DFT results

According to PET-OMAD-S (machine-learned potential), Sn4S5TeSe2 (Pm) (remark: doubtful: it includes the strain energy of another functional's geometry) has a mixing enthalpy with respect to Pm Sn4S5Se3 and Pm Sn4S5Te3 of 1.877 meV per atom.